First-principles data

r2SCAN+D4 run on ScOBr (0 0 1) surface in Pmmn finished: surface energy per unit area = 0.09 J m⁻²
r2SCAN+U run on beta-CrPO4 (1 1 2) surface finished: IP = 7.42 eV
GGA-PBEsol run on Nb5Ga3 in I4/mcm finished: modulus of elasticity in shear = 84 GPa, E-modulus = 219 GPa
r²SCAN run on MoZr2GaN5 in C2/m finished: volume per atom = 12.1 Å3/atom
r²SCAN run on Mo9Ge in P2/m finished: magnetic moment = 0.00 μB/atom
r2SCAN+rVV10 run on HfSnWSe6 in P3m1 finished: crystal density = 7.39 g/cm^3, decomposition energy ΔEd (compound minus competing phases) = 115 meV atom⁻¹, cohesive energy Ec = 4.62 eV atom⁻¹
HSE run on Li3Cd4VS8 in P-4 finished: calculated band gap = 1.65 eV
PBEsol+DMFT at 600 K with a fixed double counting, paramagnetic run on Co6RhPt in Fm-3m, double counting: fixed, bands: pbesol, kelvin: 600 finished: calculated paramagnetic-phase band gap from dynamical mean-field theory = 0.0 eV, m*/m_DFT from DMFT = 2.35, electronic specific heat coefficient γ per formula unit from dynamical mean-field theory = 124.7 mJ/(mol K²), maximum persistent local magnetic moment along one axis in the paramagnetic state (DMFT) = 0.93 μ_B, maximum instantaneous local moment along a single axis (DMFT) = 1.69 μ_B
r²SCAN run on IrB (1 1 6) surface in I41md finished: surface energy per unit area = 1.88 J m⁻²
HSE run on FeF4 in I41md finished: calculated Eg (direct) = 3.75 eV, crystal density = 3.41 g/cm^3
r2SCAN+rVV10 run on TaCu2O4 in P-1 finished: site magnetic moment (max.) = 0.61 μ_B, saturation magnetization = 0.00 T, ferromagnetic stabilization energy relative to the lowest competing magnetic order = -16 meV per magnetic atom
r²SCAN run on Co4ReWB2 in Amm2 finished: E_form = -0.14 eV atom⁻¹
r²SCAN run on Fe4CrNb2Zr in R3m finished: site magnetic moment (max.) = 2.45 μ_B, saturation magnetization = 0.00 T, absolute spin polarisation at the Fermi level = 0.00 %, ferromagnetic stabilization energy relative to the lowest competing magnetic order = -63.4 meV per magnetic atom
r²SCAN run on Rb4Ho4TcGe in P21/m (remark: 4f moments left out; the magnetic order is undecided) finished: magnetic moment = 0.03 μB/atom
PBEsol+DMFT at 600 K with a fixed double counting run on Co5Ni2 in C2/m finished: magnetic-ion character at the poorer band edge in DMFT, set to 0 if gapless or if a wide band determines the gap = 0.00 %, mean persistent Co moment (DMFT) = 0.87 μ_B
r²SCAN run on LaCs2F5 (0 1 1) surface in Pnma, another cut finished: surface energy per unit area = 0.34 J m⁻²
r²SCAN run on CuYS2 (0 1 1) surface in P21/c finished: surface energy per unit area = 0.63 J m⁻²
r²SCAN run on GaZr3N5 in Cm (remark: the magnetic order is undecided) finished: magnetic moment = 0.00 μB/atom
r²SCAN run on SrCaSc2O5 in C2/m finished: E_form = -3.53 eV atom⁻¹
r2SCAN+rVV10 run on PtSi2As4 in R3 finished: crystal density = 6.29 g/cm^3, decomposition energy ΔEd (compound minus competing phases) = 18 meV atom⁻¹, cohesive energy Ec = 4.30 eV atom⁻¹
r2SCAN+U run on Pr2NiO4 in P42/ncm finished: modulus of elasticity in shear = 50 GPa, E-modulus = 135 GPa
r²SCAN run on Sc2C3N6 in R-3c finished: crystal density = 2.35 g/cm^3, decomposition energy ΔEd (compound minus competing phases) = -66 meV atom⁻¹, cohesive energy Ec = 6.29 eV atom⁻¹
HSE run on V3P2O8 in Cmce finished: calculated Eg (direct) = 3.59 eV, crystal density = 4.25 g/cm^3, decomposition energy ΔEd (compound minus competing phases) = 44 meV atom⁻¹
r²SCAN run on ScNi2Pd4 in P21/m finished: modulus of elasticity in shear = 59 GPa, E-modulus = 158 GPa